{"formula": "m-hafnium oxide", "case": "N-for-O substitution paired with a Ti-for-Hf substitution (N_O–Ti_Hf), charge 0, spin 1/2, on the O site with 3 Hf at a mean 2.08 Å, about C1 symmetry, nucleus: Hf with 6 O at 2.04 to 2.24 Å and 1 N at 2.16 Å, 2.16 Å from the atom with the most spin", "xc": "DD-PBE0 on HSE06 geometries", "remark": "hardly checked against measurements for such a metal; this charge is never the stable one; the isotropic part lacks core polarization", "isotropic ¹⁷⁷Hf hyperfine coupling a [MHz]": -18.1, "axial ¹⁷⁷Hf hyperfine coupling b (A∥ = a + 2b) [MHz]": 1.24}